- Sr2Ga2Se5 in Pna21, orthorhombic: DFT (r2SCAN) shear elastic modulus 16 GPa, Young modulus 42 GPa
- (H3O)HgF3 in R3c, rhombohedral: r2SCAN+rVV10 calculated density 6.02 g cm⁻³, E_hull (compound itself excluded from the hull) 24 meV per atom, cohesive energy 3.11 eV/atom